DFT results

tantalum trialuminide (I4/mmm, tetragonal), (110) cleavage, D022 structure, with a stepped cut in a cell of 5.42 × 8.50 Å
functional: r²SCAN
remark: not checked against measurements
Griffith work of fracture after relaxation (both fracture surfaces together, lowest-energy structure identified by r2SCAN): 4.07 J/m2

wurtzite AlN with Zn on 16.7% of the cation sites and Zr on 16.7% of the cation sites, (0001) film at +2% biaxial strain, one quasi-random Al32Zn8Zr8N48 cell, uniform polarization reversal through the layered hexagonal structure
functional: HSE06 on r2SCAN+rVV10 geometries
remark: not checked against measurements
transition-state energy for polarization switching, relative to the initial polar state: 200.2 meV per formula unit

silicon carbide (P6₃mc, hexagonal), wurtzite structure
functional: r²SCAN
unit-cell edge length a: 3.074 Å
c-axis length: 5.047 Å

V_N near the Si₃N₄/GaN interface on the polar faces of GaN, 1.8 Å into the amorphous Si3N4 from interface 2, the N face, (000-1), of GaN against Si3N4, at a site bonded to 3 Si
functional: HSE
remark: one site in one model; a metastable level; this method missed its lab check; includes rebonding
trap energy E_T − E_v in GaN band-edge reference, vertical transition 0 → -1: 4.02 eV
structural relaxation energy after vertical charging, q = 0 to q = -1: 2.30 eV
trap energy E_T − E_v in GaN band-edge reference, vertical transition -1 → 0: 0.88 eV
structural relaxation energy after vertical charging, q = -1 to q = 0: 0.84 eV
offset ΔQ of the potential energy minima in the configuration coordinate diagram, 0/-1: 6.7 amu^½ Å

triply Ge-backbonded Ge dangling-bond defect with additional H close to where SiO₂ meets the (001) face of germanium, 1.0 Å into the Ge from interface 2
functional: HSE
remark: one site in one model
total spin magnetic moment (q = 0): 0.00 μ_B

interstitial H near the interface of SiO2 on the polar faces of 4H-SiC (model 3), 2.4 Å into the amorphous SiO2 from interface 2, the C face, (000-1), of 4H-SiC against SiO2, bonded to 1 O at charge +1, bonded to 1 O at charge -1
functional: HSE
remark: one site in one model; includes a wider rearrangement of the stack; its rebonding leaves an atom further out short of a bond; involves a charge that breaks a bond of the interface's own; the H stays a proton, with its electrons on the stack's own atoms; its depth differs with its charge; this method missed its lab check
ε(+1/0) − E_VBM, 4H-SiC: 1.05 eV
+1/0 ionization level below the CBM of 4H-SiC: 2.09 eV
+1/0 CTL referenced to the VBM of amorphous SiO₂: 3.62 eV
CTL (+1/0) depth below the a-SiO₂ CBM: 3.85 eV

gas-phase reaction Hf(CH₃O)₃(OH) + H₂O → Hf(CH₃O)₂(OH)₂ + CH₃OH
functional: r2SCAN-D4//ωB97X-D3(BJ)
remark: the same calculation in ωB97M-V missed its lab check on activation energies; the saddle lies below the separated products
ΔH‡(298 K) relative to separated reactants on the singlet surface: -25.6 kJ mol⁻¹

clean Rh(111), ordered monolayer of the alkyne C20H38 (R-C≡CH → RCC* + ½ H2, R = octadecyl), 4.02 molecules per nm², 1 per cell
functional: optB88-vdW on rev-vdW-DF2 geometries
remark: this kind of calculation missed its lab check; such changes were mostly too negative; noisy by about 0.05 eV
work function shift ΔΦ on coating: -1.46 eV

Si-Si scission of SiH(NH₂)₂-SiH₃ by HF, aqueous phase, Si-rich SiN_x cluster model, 3 further explicit waters, etchant at 1 mol/L, associative path
functional: PBE0-D3(BJ)/SMD//B3LYP-D4
remark: this method missed its lab check; the change with temperature is unreliable; probably overstates the barrier, as another protonated group would leave first
log10 of the reaction rate per bond in 1/s from the Eyring equation at 80 °C with 1 M etchant: 4.1

GaN(0001) (initially 0.75 ML NH₂ + 0.25 ML NH₃ filling the Ga top sites) with 5.7 Cl atoms per nm² in place of NH₂, 1.05 nm² cell
functional: r2SCAN+rVV10
remark: the polar slab has an unscreened field
energy of the highest occupied electronic state in the slab's upper half, with the vacuum level at zero: -5.97 eV
lowest unoccupied state in the upper half of the slab, referenced to the vacuum level: -3.05 eV

the aqueous cleavage of the Si-Si bond of SiF3-SiH2SiH3 (a cluster model of silicon) by HF2⁻, 3 further explicit waters, etchant at 1 mol/L, associative path
functional: LC-ωPBE-D3(BJ)/SMD//B3LYP-D4
remark: this method missed its lab check; the change with temperature is unreliable
log10 of the reaction rate per bond in 1/s from the Eyring equation at 80 °C with 1 M etchant: 1.7

silicon, S–Cl complex (S_Si–Clᵢ), charge 0, Cs symmetry
functional: RPBE at r2SCAN's lattice
mean bond length d_S–Si from the defect S to its 2 nearest Si atoms (64-atom host supercell, 1×1×1 k-mesh): 2.186 Å
length of the Cl–Si bond at the defect center in a supercell of 64 lattice sites with single-k-point sampling: 2.194 Å

alpha-quartz silicon dioxide (P3₂21, trigonal), Mg–Na complex (Mg_Si–Naᵢ), charge 0, spin 1/2, about C1 symmetry, nucleus: Si with 4 O at 1.60 to 1.64 Å, 1.64 Å from the atom with the most spin
functional: DD-PBE0 on HSE06 geometries
remark: the isotropic part lacks core polarization
isotropic HFCC of ²⁹Si: 22.7 MHz
silicon-29 dipolar hyperfine coupling constant (A∥ − A_iso)/2: -1.47 MHz

non-crystalline GeSe₂, reaction Ge-Se + NH3 → Ge-NH2 + H-Se of one molecule with one Ge-Se bond, at one 2.35 Å bond picked as typical, with the attacked Ge bonded to 4 Se, and the leaving Se to 2 Ge at an angle of 107° to the bond
functional: PBE0-D3(BJ) on r2SCAN+rVV10 geometries
remark: a learned potential made the glass
computed Γ-point band gap of the cell before the molecule is introduced: 2.25 eV
computed Γ–Γ gap of the periodic cell at the reactant-complex geometry: 2.29 eV
computed Γ-point band gap of the product supercell: 2.45 eV

a-InZnO (In:Zn = 1:3), O atom (of a hydroxyl; neighbours Zn at 2.03 Å (which has 5 O), In at 2.23 Å (5 O); H at 0.977 Å; 0.98 Å from the defect) at two interstitial H from a split H2 (charge 0; as one H on metal and a hydroxyl; the metals nearest to either H are Zn at 1.6 Å, Zn at 1.7 Å, Zn at 2.5 Å, Zn at 2.5 Å and In at 2.7 Å)
functional: r²SCAN
remark: not checked against measurements; a learned potential made the glass; includes a lasting rearrangement of the glass; with the core hole its sign may differ
O 1s binding energy shift without final-state effects, relative to the O average in the defect-free film: 0.43 eV
O 1s BE shift (initial state only, same atom, defective minus pristine): 0.53 eV

Si at the Σ13 (431)[-111] symmetric tilt grain boundary in fcc Cu, substituting for Cu, 1.02 solute atoms per nm²
functional: r2SCAN + Landauer transport
remark: this method missed its lab check on pure metals' clean boundaries; may not be converged
solute-induced increase in specific grain boundary resistance: 0.030 fΩ m²
resistance–area product (RA): 0.172 fΩ m²
average electron reflection coefficient: 16.6 %
Landauer–Büttiker conductance per unit area: 0.9648 ×10¹⁵ S/m²

reaction AlH(acac)* → AlH* + acac* on Al/Cu-terminated θ-CuAl2(101), acac: acetylacetonate
functional: r2SCAN+rVV10//rev-vdW-DF2
remark: this method puts whole depositions too far uphill
surface reaction energy ΔE, each adsorbate in its own cell: 0.75 eV

In-Ga-Zn oxide (amorphous, 3:1:1 metal atomic ratio), In atom (neighbours O at 2.13, 2.16, 2.19, 2.20, 2.22 and 2.53 Å; nearest metal Zn at 3.24 Å; 5.16 Å from the defect) at an O vacancy holding one H (charge 0; as H on metal; the missing O was bonded to 2 In and 1 Zn; nearest metals In at 1.9 Å, Zn at 2.0 Å, In at 2.5 Å, Ga at 3.3 Å and In at 3.5 Å)
functional: HSE06 on r2SCAN geometries
remark: not checked against measurements; a learned potential made the glass; it may ionize in a larger cell; this method's Ga and In couplings were 30 to 70% too small in two measured radicals; the isotropic part lacks core polarization; this form is never the stable one in HSE06
isotropic ¹¹⁵In HFCC: 119 MHz
smallest-magnitude principal value of the ¹¹⁵In hyperfine tensor: 117 MHz
principal ¹¹⁵In hyperfine coupling constant of intermediate magnitude: 117 MHz
principal ¹¹⁵In hyperfine coupling constant of greatest magnitude: 124 MHz

diffusion of the pair of substitutional S and a vacancy on Si sites along the coherent interface of C54 TiSi2(001) with O-terminated α-quartz SiO2(0001), matched at 1:1 surface cells, rotated by 0.1°, SiO2 strained by -2.9% and -3.4%, with a the shortest axis and c the longest
functional: GGA-PBEsol
remark: the same calculation in r2SCAN missed its lab check; an idealized interface
point-defect segregation energy from bulk TiSi₂ (negative if exothermic): -2.76 eV

In-Ga-Zn oxide (amorphous, 3:2:1 metal atomic ratio), Zn atom (neighbours O at 2.00, 2.05, 2.06 and 2.07 Å; H at 1.71 Å; nearest metal In at 3.08 Å; 1.71 Å from the defect) at an O vacancy with one H 2.9 Å away (charge -1; as H on metal; the missing O was bonded to 1 In, 1 Ga and 2 Zn; the metals nearest to the vacant site are Ga at 1.7 Å, In at 1.9 Å, Zn at 2.2 Å, Zn at 2.3 Å and In at 3.6 Å)
functional: LAK ΔSCF on r2SCAN geometries
remark: not checked against measurements; a learned potential made the glass; it may ionize in a larger cell; metals trap two of the electrons, and in HSE06 such forms are almost never as stable as charge +1; without the cell's charged background, about 0.2 eV higher per unit of positive charge
Zn 2p XPS binding energy shift vs. the mean over Zn atoms in the defect-free film: -0.43 eV

non-crystalline GeSe, one H2O molecule
functional: transition-state theory on rev-vdW-DF2 on r2SCAN+rVV10 geometries
remark: not checked against measurements; a learned potential made the glass; uncertain by an order of magnitude or more; a real film may be far more permeable; in some cells a lower path may be missing, or what the saddle joins is unconfirmed, or the barrier is only a lower bound for its path
log10 of the permeation coefficient in mol/(m·s·Pa) (low-pressure limit, 200 °C, median of 5 cells): -24.2
log10 of the permeation coefficient in mol/(m·s·Pa) (low-pressure limit, 400 °C, median of 5 cells): -21.5

vacancy-compensated Ba-doped Pca2₁ Hf₀.₅Zr₀.₅O₂, Ba on 6.25% of cation sites and vacancies on 3.12% of O sites, (001) film at -2% biaxial strain, one quasi-random Hf15Zr15Ba2O62 cell, uniform polarization reversal with oxygen crossing the cation planes, through Pbcm
functional: HSE06 on r2SCAN+rVV10 geometries
computed bandgap energy (at the transition state): 5.13 eV

clean W(110), band of the bend of NH bonded to C and two W (mixed with the bend of CH bonded to two C and W; the lower in wavenumber of 2 such; 2 modes per cell) at the reacting site after the step aniline → NHPh* + H* (aniline dissociates at a bond to H), 1.1 nm² cell
functional: r2SCAN+rVV10
remark: such values missed their lab check in r2SCAN+rVV10; the product may have lower forms
position of the band's lowest-lying mode in the harmonic approximation: 626 1/cm
maximum harmonic wavenumber among the band's modes: 630 1/cm

diamond (carbon), Tc at a substitutional site, charge +1, spin 1, about Td symmetry, nucleus: C with 4 C at 1.51 to 1.56 Å, 2.58 Å from the atom with the most spin, mean of 12 alike
functional: DD-PBE0 on HSE06 geometries
¹³C Fermi contact term a: 16.7 MHz
axial component b of the carbon-13 hyperfine tensor (A∥ = a + 2b): 2.03 MHz
atomic spin population (Voronoi partitioning): 0.025 electrons